First-principles data

| formula | case | functional | remark | surface segregation energy from a substitutional site in bulk W, solute left at its as-cleaved site (negative if bound) [eV] |
|---|---|---|---|---|
| silicon at the [1-10] tilt Σ3 (111) symmetric coincidence-site-lattice grain boundary in BCC W | solute coverage of one atom per 0.70 nm² | r2SCAN | not checked against measurements | -2.15 |